Within HSE06 on r²SCAN geometries, an O atom (neighbours In at 2.08 Å (which has 5 O), In at 2.10 Å (4 O), In at 2.17 Å (6 O); 2.85 Å from the defect) at an O vacancy (charge 0; the missing O was bonded to 1 In, 1 Ga and 2 Zn; nearest metals Ga at 1.7 Å, Zn at 1.7 Å, In at 2.6 Å, Zn at 2.8 Å and Ga at 3.7 Å) in a-InGaZnO4 (cooling rate 3 K/ps) (remark: such values missed their lab check; a learned potential made the glass) is found to have a C_Q(¹⁷O) of 4.13 MHz and an electric-field-gradient (EFG) asymmetry η of 0.10.